DFT results

Ga2O3 (amorphous), Ga atom (bonded to 4 O; 2.01 Å from the defect) at an O vacancy (charge +2; the missing O was bonded to 3 Ga; nearest metals Ga at 1.9 Å, Ga at 2.0 Å, Ga at 2.1 Å, Ga at 2.7 Å and Ga at 2.9 Å) by LAK on r²SCAN geometries (remark: such values missed their lab check; a learned potential made the glass) → ⁷¹Ga QCC (C_Q) 8.0 MHz
ZnO (P63mc) at a doping level of 1.2×10²¹ cm⁻³ (2.78% substitution of Zn by Y), periodic array of neutral dopants, at the undoped r2SCAN lattice, no spin-orbit coupling by TASK on r²SCAN geometries (remark: not checked against measurements) → no. of mobile electrons per dopant atom 1
gaseous Ta(OMe)4, name: tetramethoxotantalum by ωB97X-D3(BJ) → net atomic charge of tantalum in the Hirshfeld scheme 0.71 e, lowest net charge (Hirshfeld) on an individual methoxido ligand -0.19 e, highest charge on one methoxido ligand from Hirshfeld population analysis -0.17 e, Hirshfeld spin population on the Ta atom 0.85, sum of Hirshfeld atomic spin populations within each methoxy group 0.04
amorphous In-Ga-Zn oxide (In:Ga:Zn = 3:1:2), O atom (neighbours In at 2.11 Å (which has 4 O), In at 2.19 Å (6 O), In at 2.22 Å (6 O), In at 2.35 Å (6 O); 2.61 Å from the defect) at an O vacancy (charge +1; the missing O was bonded to 2 In and 1 Ga; nearest metals Ga at 1.7 Å, In at 2.2 Å, In at 2.4 Å, Ga at 3.2 Å and Zn at 3.4 Å) by HSE06 on r²SCAN geometries (remark: a learned potential made the glass; it may ionize in a larger cell; this form is never the stable one in HSE06) → local s spin magnetization inside the PAW sphere 0.010 electrons, p spin population ρp inside the atom's PAW sphere 0.086 electrons
α-quartz SiO2 in P3221, interstitial Au, net spin 0 μB at charge +1 and 1 μB at charge 0 by HISS (remark: one charge is never the lowest (negative U); such values missed their lab check) → reorganisation energy λ for q = +1, starting at the q = 0 equilibrium geometry 1.82 eV, Huang–Rhys factor on the q = +1 potential energy surface, starting from the q = 0 structure 84, effective vibrational energy ħΩ of the charge +1 state along the +1/0 configuration coordinate 18 meV, reorganisation energy λ for q = 0, starting at the q = +1 equilibrium geometry 2.10 eV, Huang–Rhys factor on the q = 0 potential energy surface, starting from the q = +1 structure 120, effective vibrational energy ħΩ of the charge 0 state along the +1/0 configuration coordinate 16 meV
gaseous ZnEt(OiPr)⁺, doublet, cation of: ethyl(isopropoxo)zinc by ωB97X-D3(BJ) → zero-point vibrational energy (ZPVE) 4.391 eV
4H-SiC(000-1) with bilayer-height steps and H termination away from the reaction site, reaction SiH4(g) → SiH3* + H* (dissociative adsorption; SiH3 goes to the Si atom and H to the C atom) at an atom of a step's edge and the lower terrace's nearest (bare Si and bare C), 2.62 nm² cell by rev-vdW-DF2//r²SCAN+rVV10 (remark: not checked against measurements) → pre-reaction adsorption energy, negative when bound -0.24 eV, energy change on going from the separated reactants to the product -3.35 eV
product complex for the gas-phase ligand-exchange reaction WO2Cl2 + Si2H6 → WH(O)2Cl + SiH3SiH2Cl, singlet by PBE0-D3(BJ)//ωB97X-D3(BJ) (remark: not checked against measurements) → relative enthalpy ΔH at 298 K (isolated reactants taken as zero) 22.4 kJ/mol
SiHFBr + Cl channel of gas-phase SiHFClBr dissociation by CCSD(T)//ωB97X-D3(BJ) (remark: not checked against measurements) → 0 K bond dissociation energy 4.82 eV
(01-12) surface of α-AlF3 at its pentacoordinate site, reaction Al(TMEDA)* + 3 F* → Al vacancy + AlF3(TMEDA)(g) (TMEDA = tetramethylethylenediamine) at a top Al atom (originally bonded to 5 F), 1.92 nm² cell by rev-vdW-DF2//r²SCAN+rVV10 (remark: not checked against measurements) → energy to desorb the etch product 5.12 eV
β-Ga2O3 (C2/m) containing Ge_Ga defects at 6.3×10²⁰ cm⁻³ (1.67% of all Ga sites), periodic array of neutral dopants, site beside 4 O, at the undoped r2SCAN lattice, site symmetry m, no spin-orbit coupling by r2SCAN (remark: the same calculation in HSE06 missed its lab check; another form is close in energy, and other methods may prefer it) → theoretical doping-induced band gap change between the host-like band edges -0.049 eV
second transition state in the aqueous cleavage of the Si-Br bond of SiH2(SiH3)-Br (a cluster model of silicon after a halogen's etch) by water (helped by HF), 3 further explicit waters, etchant at 1 mol/L, associative path; at this point: Si-Br breaks and 2 H transfers by B3LYP-D4/C-PCM → Si–Br distance to the leaving group 2.958 Å, magnitude of the imaginary wavenumber 441 cm^-1
cobalt disilicide, B step (close-packed, with a triangular microfacet) on the (111) surface, fluorite structure, unreconstructed, terrace ending in a whole Si-Co-Si layer, one layer high, from the vicinal (553) surface with terraces 14.1 Å wide, second lowest-energy edge termination in PBEsol at midway chemical potentials, whose least coordinated atom is Si with 4 neighbours, with 1 more Si atom per period than the crystal and its terraces would have by LDA on rescaled PBEsol geometries (remark: rough, as it depends on the slab's thickness; such dipoles came out smaller than the few measured ones) → step-induced dipole moment μ per edge repeat (μ > 0 lowers the work function) -0.030 D
elemental silicon in P63/mmc, Tl on Si's site at the I3 (T2) stacking fault on (0001), charge -1 by PBEsol on rescaled r²SCAN geometries (VASP) (remark: not checked against measurements) → segregation energy at the site closest to the fault plane (negative = bound) 0.012 eV
dissociation of adsorbed NO into N* and O* on Ir(111) at an O precoverage of 9.7 nm⁻², 1.03 nm² cell by harmonic transition-state theory on optB88-vdW//rev-vdW-DF2 (remark: the same calculation in rev-vdW-DF2 missed its lab check on clean surfaces' barriers; the layer rearranges into a higher form than its reference, and a lower one may exist; the barrier may be too high, as the path starts above the reactants' lowest state; the search may have missed a lower arrangement of the layer) → log10 of the forward rate constant in s⁻¹ at 200 °C -11.4, log10 of the forward rate constant in s⁻¹ at 300 °C -7.3, log10 of the forward rate constant in s⁻¹ at 400 °C -4.4, log10 of the reverse rate coefficient in s⁻¹ per surface site at 300 °C, for unit coverages of the reacting species 2.5
solid MgCl2 in R-3m, etch reaction MgCl2(s) + NH3(g) → MgCl(NH2)(g) + HCl(g) by rev-vdW-DF2//r²SCAN+rVV10 (remark: only r2SCAN+rVV10 has a lab check's verdict) → ΔE_rxn per atom removed (overall reaction) 3.83 eV
HCHO adsorbed on bare Co(0001), coverage 1.19 per nm², intact by r²SCAN+rVV10 → surface preparation energy (distortion to the adsorption geometry) 0.15 eV, deformation energy of the adsorbate 1.32 eV, interaction energy between the deformed adsorbate and the deformed surface -2.83 eV, non-local van der Waals contribution to the adsorption energy -0.24 eV, change in vibrational zero-point energy (ZPE) due to adsorption 0.08 eV, highest harmonic wavenumber of the adsorbate 3145 cm^-1
indium zinc oxide (amorphous, 1 In per 2 Zn), O atom (bonded to 3 In and 2 Zn; 3.59 Å from the defect) at interstitial H (charge -1; as H on metal; nearest metals Zn at 1.6 Å, In at 2.3 Å, In at 2.5 Å, Zn at 2.8 Å and In at 3.1 Å) by r2SCAN (remark: such values missed their lab check; a learned potential made the glass; the structure isn't a minimum in HSE06; usually not the lowest form at this charge; includes a lasting rearrangement of the glass) → C_Q(¹⁷O) -1.72 MHz, η (EFG) 0.56
P-doped Σ3 (112)[1-10] symmetric tilt grain boundary of fcc Rh, one solute atom per 0.71 nm² by r2SCAN (remark: not checked against measurements) → solute segregation energy at the as-cleaved fracture surface, no redistribution to more stable sites, relative to a substitutional site in bulk Rh (negative means attraction to the surface) -2.51 eV
otherwise clean Si0.75Ge0.25(001) in its 2×1 reconstruction, reaction H* + H* → H2(g) (recombinative desorption) at the two atoms of one dimer (Si-H and Si-H), 2.41 nm² cell by HSE06-D3(BJ)//r²SCAN+rVV10 (remark: r2SCAN+rVV10 missed its lab check on barriers; one random arrangement of the alloy) → activation energy barrier (Ea) 2.42 eV, activation energy of the reverse reaction starting from the adsorbed products 0.52 eV
t-ZrO2 (P42/nmc), clamped to the polar phase's (101) plane at +2% biaxial strain, in its own lowest orientation by r²SCAN+rVV10 → effective coordination of Zr atoms 6.4, average first-shell bond length of Zr 2.151 Å, effective coordination of O atoms 3.2, average first-shell bond length of O 2.151 Å
WSi2 in I4/mmm, antisite disorder, long-range order parameter 0.76, where 1 is ordered and 0 random, atoms at rest, averaged over directions by LDA + Kubo-Greenwood on PBEsol geometries (remark: not checked against measurements; the true value may be far higher, owing to localization; the host has few or slow carriers, so it may be off severalfold; spin-orbit coupling, which is left out, would probably raise it) → residual resistivity ρ0 297 μΩ·cm
Al2O3 on In0.5Ga0.5As(001) (cation-term.), O atom (bonded to 3 Al at 1.80 to 1.96 Å; 2.7 Å from the defect's centre; 2.6 Å into the amorphous Al2O3 from the interface) at an O vacancy (charge +2; 3.3 Å into the amorphous Al2O3 from the interface) in a stack by r²SCAN ΔSCF on HSE06 geometries (remark: atoms' shifts narrowly missed their lab check; one small model of the interface; the alloy is an ordered stand-in) → core-level shift (CLS) of O 1s from its mean binding energy inside the pristine (defect-free) amorphous Al2O3 0.18 eV
gallium zinc oxide (amorphous, 5 Ga per 1 Zn), O atom (neighbours Ga at 1.84 Å (which has 5 O), Ga at 1.85 Å (4 O), Ga at 1.94 Å (5 O), Ga at 2.30 Å (5 O)), defect-free, quenched sample 2 by LAK ΔSCF on r²SCAN geometries (remark: not checked against measurements; a learned potential made the glass) → O 1s chemical shift in binding energy, referenced to the average of all O sites in the defect-free film -0.09 eV